| crystal | case | functional | remark | result |
|---|---|---|---|---|
| amorphous In-Zn mixed oxide with a molar In-to-Zn ratio of 1:5 | Zn atom (bonded to 4 O; to 5 O without the defect; 2.56 Å from the defect) at an O vacancy holding one H (charge +1; as H on metal; the missing O was bonded to 4 Zn; nearest metals Zn at 1.9 Å, Zn at 1.9 Å, Zn at 2.1 Å, Zn at 2.6 Å and Zn at 3.2 Å) | HSE06 on r2SCAN geometries | such values missed their lab check; a learned potential made the glass | nuclear quadrupole coupling constant C_Q of ⁶⁷Zn 39.7 MHz |
| amorphous In-Ga-Zn-O (In:Ga:Zn = 5:1:3) | Zn atom (bonded to 4 O; 2.87 Å from the defect) at interstitial H (charge +1; as a hydroxyl; nearest metals In at 2.5 Å, Ga at 2.5 Å, Zn at 2.9 Å, In at 2.9 Å and In at 3.1 Å) | r²SCAN | such values missed their lab check; a learned potential made the glass; includes a lasting rearrangement of the glass | nuclear quadrupole coupling constant C_Q of ⁶⁷Zn -28.0 MHz; asymmetry parameter of the nuclear quadrupole interaction 0.55 |
| amorphous In-Zn mixed oxide with a molar In-to-Zn ratio of 1:2 | Zn atom (bonded to 4 O; 3.42 Å from the defect) at an O vacancy (charge 0; the missing O was bonded to 4 Zn; nearest metals Zn at 1.4 Å, Zn at 1.6 Å, Zn at 1.7 Å, Zn at 2.3 Å and Zn at 3.1 Å) | r²SCAN | such values missed their lab check; a learned potential made the glass | nuclear quadrupole coupling constant C_Q of ⁶⁷Zn -6.1 MHz; asymmetry parameter of the nuclear quadrupole interaction 0.73 |
| amorphous In-Ga-Zn-O (In:Ga:Zn = 1:4:1) | Zn atom (neighbours O at 1.93, 1.99, 2.14 and 2.32 Å; H at 1.65 Å; nearest metal Zn at 2.65 Å; 1.65 Å from the defect) at interstitial H (charge -1; as H on metal; nearest metals Zn at 1.7 Å, Zn at 1.7 Å, Ga at 2.6 Å, Ga at 3.1 Å and In at 3.3 Å) | HSE06 on r2SCAN geometries | such values missed their lab check; a learned potential made the glass; usually not the lowest form at this charge | nuclear quadrupole coupling constant C_Q of ⁶⁷Zn 25.1 MHz; asymmetry parameter of the nuclear quadrupole interaction 0.29 |
| amorphous Ga-Zn mixed oxide with a molar Ga-to-Zn ratio of 1:5 | Zn atom (bonded to 4 O; 3.83 Å from the defect) at an O vacancy (charge +2; the missing O was bonded to 1 Ga and 2 Zn; nearest metals Zn at 2.2 Å, Zn at 2.3 Å, Ga at 2.7 Å, Ga at 3.1 Å and Zn at 3.3 Å) | HSE06 on r2SCAN geometries | such values missed their lab check; a learned potential made the glass; includes a lasting rearrangement of the glass | nuclear quadrupole coupling constant C_Q of ⁶⁷Zn 23.7 MHz |
| amorphous In-Ga-Zn-O (In:Ga:Zn = 1:3:2) | Zn atom (with a share of the trapped electrons; neighbours O at 1.94 and 1.98 Å; nearest metal Zn at 2.43 Å; 3.74 Å from the defect) at an O vacancy holding one H (charge -1; as H on metal; the missing O was bonded to 2 Ga and 2 Zn; nearest metals Ga at 1.8 Å, Zn at 2.2 Å, Ga at 2.4 Å, Zn at 3.3 Å and Ga at 3.6 Å) | LAK on r2SCAN geometries | such values missed their lab check; a learned potential made the glass; metals trap two of the electrons, and in HSE06 such forms are almost never as stable as charge +1 | nuclear quadrupole coupling constant C_Q of ⁶⁷Zn 44.6 MHz; asymmetry parameter of the nuclear quadrupole interaction 0.30 |
| amorphous In-Ga-Zn-O (In:Ga:Zn = 5:1:6) | Zn atom (neighbours O at 1.83, 1.90 and 1.91 Å; nearest metal Ga at 2.82 Å; 2.56 Å from the defect) at an O vacancy (charge +2; the missing O was bonded to 4 Zn; nearest metals Zn at 2.5 Å, Zn at 2.6 Å, Zn at 2.6 Å, Zn at 2.9 Å and Zn at 3.0 Å) | LAK on r2SCAN geometries | such values missed their lab check; a learned potential made the glass | nuclear quadrupole coupling constant C_Q of ⁶⁷Zn 51.4 MHz; asymmetry parameter of the nuclear quadrupole interaction 0.46 |
| amorphous In-Zn mixed oxide with a molar In-to-Zn ratio of 1:1 | Zn atom (bonded to 4 O; 2.48 Å from the defect) at interstitial H (charge -1; as a hydroxyl; nearest metals Zn at 2.5 Å, Zn at 2.6 Å, Zn at 2.7 Å, In at 2.9 Å and Zn at 3.2 Å) | LAK on r2SCAN geometries | such values missed their lab check; a learned potential made the glass; it may ionize in a larger cell; metals trap two of the electrons, and in HSE06 such forms are almost never as stable as charge +1 | nuclear quadrupole coupling constant C_Q of ⁶⁷Zn -26.0 MHz |
| amorphous InGaZnO4 (cooled at 3 K/ps) | Zn atom (bonded to 4 O; 3.62 Å from the defect) at an O vacancy with one H 2.2 Å away (charge -1; as H on metal; the missing O was bonded to 2 Ga and 1 Zn; the metals nearest to the vacant site are Ga at 1.6 Å, Ga at 1.6 Å, Zn at 2.1 Å, Ga at 3.2 Å and Zn at 3.4 Å) | r²SCAN | such values missed their lab check; a learned potential made the glass; metals trap two of the electrons, and in HSE06 such forms are almost never as stable as charge +1 | nuclear quadrupole coupling constant C_Q of ⁶⁷Zn 13.7 MHz; asymmetry parameter of the nuclear quadrupole interaction 0.42 |
| amorphous In-Ga-Zn-O (In:Ga:Zn = 1:1:2) | Zn atom (bonded to 4 O; 2.55 Å from the defect) at an O vacancy (charge +2; the missing O was bonded to 1 Ga and 2 Zn; nearest metals Zn at 2.4 Å, Zn at 2.5 Å, Ga at 3.0 Å, Zn at 3.1 Å and Ga at 3.3 Å) | LAK on r2SCAN geometries | such values missed their lab check; a learned potential made the glass | nuclear quadrupole coupling constant C_Q of ⁶⁷Zn 45.8 MHz |
| amorphous In-Zn mixed oxide with a molar In-to-Zn ratio of 1:3 | Zn atom (bonded to 4 O at 2.00 to 2.08 Å), no defects, quench #5 | r2SCAN with semicore states | such values missed their lab check; a learned potential made the glass | nuclear quadrupole coupling constant C_Q of ⁶⁷Zn 13.3 MHz |
| amorphous In-Ga-Zn-O (In:Ga:Zn = 1:3:6) | Zn atom (neighbours O at 2.01, 2.01 and 2.02 Å; H at 1.75 Å; nearest metal Ga at 2.86 Å; 1.75 Å from the defect) at an O vacancy holding two H (charge 0; as two H on metals; the missing O was bonded to 1 Ga and 3 Zn; nearest metals Ga at 1.6 Å, Zn at 2.1 Å, Zn at 2.2 Å, Zn at 2.7 Å and Zn at 3.4 Å) | LAK on r2SCAN geometries | such values missed their lab check; a learned potential made the glass | nuclear quadrupole coupling constant C_Q of ⁶⁷Zn 45.8 MHz; asymmetry parameter of the nuclear quadrupole interaction 0.13 |